At the B3LYP-D4/C-PCM with no outer waters level, aqueous C4H3O4⁻ (singlet, protonated at carboxyl O; ligand, in any protonation state: maleate) shows a highest ν_harm of 3705 cm^-1.
At the B3LYP-D4/C-PCM with no outer waters level, the uncharged aqueous species [Si(C6H6O7)(OH)2(H2O)] (trigonal bipyramidal, singlet, ligand bound by 1 alcohol O and 1 carboxyl O, protonated at carboxyl O ×2; ligand, in any protonation state: citrate) shows a highest ν_harm of 3812 cm^-1.
According to B3LYP-D4/C-PCM with no outer waters, [Ir(NH2OH)(H2O)5]3+ (solvent: water) (octahedral, singlet, ligand bound by 1 amine N, protonated at O on N; ligand, in any protonation state: hydroxylamine) has a highest ν_harm of 3765 cm^-1.
According to B3LYP-D4/C-PCM with no outer waters, the uncharged aqueous species [Ni(C3H2O4)(H2O)4] (octahedral, triplet, ligand bound by 2 carboxyl O; ligand, in any protonation state: malonate) has a highest ν_harm of 3826 cm^-1.
According to B3LYP-D4/C-PCM with no outer waters, aqueous [PbF(H2O)3]⁺ (distorted seesaw, singlet) has a highest ν_harm of 3830 cm^-1.
At the B3LYP-D4/C-PCM with no outer waters level, aqueous [Sn(C2O4)(H2O)2] (distorted seesaw, singlet, ligand bound by 2 carboxyl O; ligand, in any protonation state: oxalate) shows a highest ν_harm of 3821 cm^-1.
According to B3LYP-D4/C-PCM with no outer waters, [Sc(NH2OH)(H2O)6]3+ (solvent: water) (capped octahedral, singlet, ligand bound by 1 O on N, protonated at amine N; ligand, in any protonation state: hydroxylamine) has a highest ν_harm of 3827 cm^-1.
According to B3LYP-D4/C-PCM with no outer waters, the aqueous species Cu(NCS)(H2O)5⁺ (octahedral, doublet, ligand bound by 1 N; ligand, in any protonation state: thiocyanate) has a highest ν_harm of 3842 cm^-1.